Computed values

Mg2IrCu3 (space group R-3m), neutral B interstitial, 24-atom cell, from the pure elements
functional: r2SCAN
defect formation energy: 0.95 eV

Tl<sub>2</sub>HgBr<sub>4</sub> (space group C2/m)
functional: PBEsol
heat of formation: -0.77 eV/atom

RuIn<sub>2</sub>BiO<sub>8</sub> (space group Cmmm), neutral Ru<sub>In</sub>, 24-site supercell, all Δμ = 0 relative to the elemental phases
functional: PBEsol
remark: doubtful
defect formation energy: 1.18 eV

SrCa<sub>2</sub>Au<sub>3</sub> (101) (space group P4/mmm), 6.9 Å slab
functional: MS-B86bl
remark: doubtful: it includes the strain energy of another functional's geometry
surface energy σ: 0.69 J/m^2

CuNb<sub>2</sub>Se<sub>6</sub> (space group C2/m)
functional: rVV10
remark: without LO-TO splitting
ω<sub>max</sub>(Γ): 272 cm⁻¹

In<sub>3</sub>Al<sub>3</sub>As<sub>4</sub>Sb<sub>2</sub> (space group P2), Mg<sub>In</sub> (next to 2 As and 2 Sb), 1/6 substitution
functional: HSE06
computed HOMO-LUMO energy gap ΔE<sub>HL</sub>: 0.000 eV

Li<sub>3</sub>TaO<sub>4</sub> (010) (space group C2/m), 7.6 Å slab
functional: r2SCAN
surface energy σ: 1.66 J/m^2

Ir<sub>3</sub>Rh (0001) (space group P6<sub>3</sub>/mmc), 11.0 Å slab
functional: WC
density of electronic states g(E) within roughly 0.2 eV on either side of the Fermi level: 1.377 states/eV per atom

MgYAu<sub>2</sub> (110) (space group P4/mmm), 7.2 Å slab
functional: MS0
computed E<sub>gap</sub>: 0.00 eV

In<sub>2</sub>Al (010) (space group Fddd), 9.7 Å slab
functional: HISS
WF: 4.10 eV

Sr<sub>2</sub>CaTaO<sub>6</sub> (space group C2/m)
functional: OFR2
density of electronic states g(E) within roughly 0.4 eV on either side of the Fermi level: 0.976 states/eV per atom

rhombohedral BaTiO3 (space group R3m), Cu substituting for Ti, 1 in 9
functional: r²SCAN50
M<sub>tot</sub> per cell: 3 Bohr magnetons

cubic Laves phase Mg<sub>2</sub>Th, neutral B<sub>i</sub>, 24-site supercell
functional: r²SCAN+SOC
density of electronic states g(E) within roughly 0.4 eV on either side of the Fermi level: 0.828 states/eV per atom

InGaNAs (11-20) (space group R3m), 9.3 Å slab
functional: LDA
remark: doubtful: it includes the strain energy of another functional's geometry
surface energy σ: 0.37 J/m^2

Hf<sub>2</sub>TaSe<sub>6</sub> (space group R-3)
functional: MS-B86bl
remark: doubtful: it includes the strain energy of another functional's geometry
heat of formation: -1.06 eV/atom

WMo<sub>3</sub>Cu<sub>2</sub>Al<sub>10</sub> (space group Cmmm), neutral Cu<sub>Mo</sub> (next to 12 Al), 32-site supercell, all Δμ = 0 relative to the elemental phases
functional: MACE-MPA-0 (machine-learned potential)
defect formation energy: 1.08 eV